Calculated properties

[r2SCAN+rVV10] PuSn₂Sb (space group P4/mmm): calculated bandgap = 0.00 eV
[r²SCAN] Ni₅AlP₂ (space group Immm): calculated bandgap = 0.00 eV
[HSE06] Tl₂ZnBr₄ (space group P2₁/m): calculated bandgap = 4.15 eV
[r²SCAN] ScCm₂TaO₇ (space group Imma): calculated bandgap = 3.02 eV
[r2SCAN+rVV10] CsTlAgCl₄ (space group Cmcm): calculated bandgap = 0.00 eV
[HSE06] Li₂Ag₄P₆O₁₈·2H₂O (space group P1̄): calculated bandgap = 4.31 eV
[r²SCAN] Y3Sc3CuTe2 (space group P-62m): calculated bandgap = 0.00 eV
[HSE06] K₃BaI₄ (space group P6₃/mmc): calculated bandgap = 0.36 eV
[HSE06] K₂Sc₂NpO₆ (space group C2/m): calculated bandgap = 3.53 eV
[r²SCAN] BaSr₁₉ (space group P4/mmm): calculated bandgap = 0.00 eV
[HSE06] PrBr₂ (space group R3m) (remark: 4f levels left out): calculated bandgap = 0.71 eV
[HSE06] Rb₃HPo (space group Pm3̄m): calculated bandgap = 2.90 eV
[HSE06] CdTi₄ON₂ (space group P6̄m2): calculated bandgap = 0.00 eV
[HSE06] Tl₂PrBiS₄ (space group P2/m) (remark: 4f levels left out): calculated bandgap = 1.36 eV
[HSE06] PuSeI (space group Pmmn): calculated bandgap = 2.11 eV
[GW (G0W0 from r2SCAN)] α-AgSbS₂ (space group C2/c): calculated bandgap = 2.27 eV [lab value: band gap 1.7 eV (miargyrite)]